Calculated properties

[r2SCAN on r2SCAN+rVV10 geometries] Si(100)-p(2×2) (clean, buckled dimers), surface Si atom (bonded to 3 Si, and to I of the adsorbate; 0.5 Å below the adsorbate-free surface's top heavy atom) beside intact adsorbed SiI4, at a coverage of 0.85/nm² (remark: at best metastable, as a reacted form is lower): Bader charge on Si in the ground state = -0.19 e, atoms-in-molecules (AIM) charge on Si with the core vacancy present and its charge counted = -0.95 e
[harmonic transition-state theory on RPBE//rev-vdW-DF2] reaction Ru(chd)(CO)* → Ru(chd)* + CO* on Ru(0001), chd: 1,3-cyclohexadiene: log10 of the forward rate constant in s⁻¹ at 200 °C = 13.0, log10 of the forward rate constant in s⁻¹ at 300 °C = 13.1, log10 of the forward rate constant in s⁻¹ at 400 °C = 13.1, log10 of the reverse reaction rate per site in s⁻¹ at unit coverages and 300 °C = 4.5
[ωB97M-V/SMD//B3LYP-D4] TS2 for cleavage of the Ga–N bond of the GaN model cluster GaCl2(H2O)-NH2 by HBr in water, 3 further explicit waters, etchant at 1 mol/L, its parts already together, a path on which the metal first binds the new group; at this point: Ga-N breaks and H transfer: Wiberg index of the scissile Ga–N bond to the leaving group = 0.14, q_IAO(central Ga) = 0.83 e, intrinsic atomic orbital (IAO) charge of the departing nitrogen = -0.83 e
[r2SCAN+rVV10] a single Mo adatom at a close-packed step, with Cu in every second site of its edge, of Mo(110) (remark: this method missed its lab check on metal adatoms; the adatom is metastable, as it's lower once it enters or rearranges the surface; the slab's magnetism may be an artefact; the added element's arrangement is assumed): adsorption energy at the step foot, relative to the free atom (negative = bound) = -5.422 eV
[RPBE] D019 MoRh3 [P63/mmc] (remark: not checked against measurements): a-axis Drude plasma energy squared = 21.3 eV², cc component of the squared intraband plasma frequency, (ħω_p,cc)² = 22.1 eV²
[optB88-vdW//rev-vdW-DF2] formation of SiIOC(CH3)(CHC(CH3)(O))* and I* from SiI2OC(CH3)(CHC(CH3)(O))* on the IrSi(011) surface terminated by Si atoms (axes chosen so that b < a < c) (remark: the same calculation in rev-vdW-DF2 missed its lab check): barrier height from the adsorbed reactant to the transition state = 0.17 eV
[rev-vdW-DF2] reaction Ir(hfac)* + O* → Ir(CF3C(O)CC(CF3)O)* + OH* on Ir(111), hfac: hexafluoroacetylacetonate (remark: this method missed its lab check; the barrier may be too low, as DFT didn't follow the whole path): ΔE‡ from the separately adsorbed reactants = 1.88 eV
[r²SCAN] InGaZnO4 (amorphous, quench rate = 270 K/ps), O atom (bonded to 2 In and 2 Zn; 3.89 Å from the defect) at an O vacancy holding two H (charge +2; as one H on metal and a hydroxyl; the missing O was bonded to 2 Ga and 1 Zn; nearest metals Ga at 1.8 Å, Zn at 1.9 Å, Ga at 2.4 Å, In at 2.8 Å and Zn at 3.6 Å) (remark: such values missed their lab check; a learned potential made the glass; includes a lasting rearrangement of the glass): ¹⁷O quadrupole coupling constant (C_Q) = -3.07 MHz, electric field gradient asymmetry parameter = 0.31
[GGA-PBEsol] La2O3 (lanthanum oxide) [P-3m1], A-type structure, in shear on (10-11) along [-12-10], other stresses relaxed (remark: the indices depend on the axes' setting, which may be turned 180° about c from the usual one): shear stress (true) at 21% applied shear strain = 4.24 GPa, shear stress (true) at 24.5% applied shear strain = 4.52 GPa, shear stress (true) at 28% applied shear strain = 4.60 GPa, shear stress (true) at 31.5% applied shear strain = 4.51 GPa, shear stress (true) at 35% applied shear strain = 4.23 GPa
[r2SCAN+rVV10] freestanding (011)-oriented HfO2 thin film 8 cation layers thick, cut from the ferroelectric orthorhombic Pca2_1 phase, polar axis along c, 1 O per surface replaced by 2 Cl each, per 37 Å² cell (remark: not checked against measurements; it may have no barrier to the lower form; only metastable): mean bond length of Cl bound to 1 cation (at the polarization's positive face) = 2.36 Å, mean Bader charge of Cl bound to 1 cation (at the polarization's positive face) = -0.64 e, average metal–chlorine bond distance for Cl bonded to 2 cations at the positively poled surface = 2.67 angstrom, average Bader charge of 2-fold coordinated Cl on the positive polar surface = -0.70 e, average metal–oxygen bond distance for O bonded to 3 cations at the positively poled surface = 2.08 angstrom, average Bader charge of 3-fold coordinated O on the positive polar surface = -1.28 e
[r2SCAN-D4/SMD//B3LYP-D4] the aqueous oxidation of the Si-H bond of SiH(GeH3)F-H (a cluster model of SiGe) by H2O2, 3 further explicit waters, etchant at 1 mol/L, multistep oxidation (remark: this method missed its lab check; the change with temperature is unreliable): log10(k_Eyring/s⁻¹) per bond at 80 °C with 1 mol/L etchant = 2.5
[r²SCAN] intermetallic RuTi [Pm-3m], Al_Ti (remark: not checked against measurements): defect formation energy of dissolved Al, chemical potentials fixed by bulk Al and bulk Ti = -0.40 eV
[r²SCAN] TiN (titanium nitride) [Fm-3m], Ta_Ti at the unstable stacking fault along the 1/2[1-10] slip path on (110): QTAIM charge of Ta in the site adjacent to the fault plane = 1.97 e, shortest interatomic distance from Ta at the site adjacent to the fault plane (closest site) = 2.012 angstrom, tantalum Bader net charge away from the fault (bulk-like site) = 2.19 e, nearest-neighbor distance of Ta far from the fault = 2.135 angstrom, V_rel (far from the fault) = 2.7 Å^3
[HSE06 (partly with r2SCAN force constants) + T-matrix and Boltzmann transport] bixbyite In2O3, Hf_In, In(C2) site, q = +1, without phonon-carrier scattering, n_def = 1e20 cm⁻³ (remark: the same calculation in r2SCAN missed its lab check on dopants that give free carriers; the defect's scattering is probably a little low): average inverse relaxation time for phonon-defect scattering at 0.5 THz = 0.0064 ns⁻¹, average inverse relaxation time for phonon-defect scattering at 1 THz = 0.11 ns⁻¹, average inverse relaxation time for phonon-defect scattering at 1.5 THz = 0.63 ns⁻¹, average inverse relaxation time for phonon-defect scattering at 2 THz = 2.5 ns⁻¹, average inverse relaxation time for phonon-defect scattering at 3 THz = 17 ns⁻¹, average inverse relaxation time for phonon-defect scattering at 4 THz = 26 ns⁻¹
[HSE06] α-quartz SiO2 [P3221], interstitial Cu, charge +2, spin 1/2, about C1 symmetry, nucleus: Cu with 4 O at 1.89 to 2.26 Å, part of the defect and with the most spin (remark: transition-metal guests' couplings missed their lab check; much of the isotropic part may be the PAW potential's error; the orbital term is left out, and may be large): A_iso(⁶³Cu) = 128 MHz
[PBEsol on rescaled r2SCAN geometries] intermetallic IrAl [Pm-3m], F_i, most favorable position, F surrounded by 2 Al and 2 Ir atoms, with respect to F in gaseous F2 (remark: not checked against measurements; the real crystal is probably full of vacancies, unlike this ideal one): dissolution energy neglecting zero-point vibrations = 1.98 eV, solution energy E_sol with r²SCAN ZPE = 2.02 eV